Within HSE06, Lu on Hf's site next to Y on Hf's site in monoclinic HfO2 in P21/c (charge -1, spin 1/2, about C1 symmetry, nucleus: Hf with 7 O at 2.05 to 2.21 Å, 2.1 Å from the atom with the most spin) (remark: this charge is never the stable one; the isotropic part lacks core polarization) is found to have a ¹⁷⁷Hf Fermi contact hyperfine interaction of -21.3 MHz and an axial part (A∥ − A_iso)/2 of the ¹⁷⁷Hf hyperfine tensor of -0.81 MHz.